* amorphous In-Zn oxide (In:Zn = 1:2), Zn atom (with a share of the trapped electrons; neighbours O at 1.97, 2.01 and 2.43 Å; nearest metal Zn at 2.43 Å; 1.48 Å from the defect) at an O vacancy (charge 0; the missing O was bonded to 1 In and 3 Zn; nearest metals Zn at 1.5 Å, Zn at 1.7 Å, Zn at 1.8 Å, In at 2.8 Å and In at 2.9 Å): LAK ΔSCF on r2SCAN geometries (remark: not checked against measurements; a learned potential made the glass) Zn 2p XPS binding energy shift vs. the mean over Zn atoms in the defect-free film 0.63 eV
* Ge(100) 2×1 with both atoms of every dimer bearing one H, and F in place of 1.6 H per nm², 1.28 nm² surface cell: r2SCAN+rVV10 (remark: this method missed its lab check on level shifts) E<sub>vac</sub>(modified) − E<sub>vac</sub>(unmodified), each relative to the potential deep in the slab 0.59 eV